{"compound": "trigonal Ca3Se2S", "space_group": "P-3m1, No. 164", "method": "r2SCAN+rVV10", "shortest Ca–S bond length [Å]": 2.87, "shortest Ca–Se bond length [Å]": 2.94}
{"compound": "BaBi2As2", "space_group": "R-3m", "method": "r2SCAN+rVV10", "imaginary dielectric function ε_2 (interband only) at 3 eV": 16, "imaginary dielectric function ε_2 (interband only) at 5 eV": 6.3}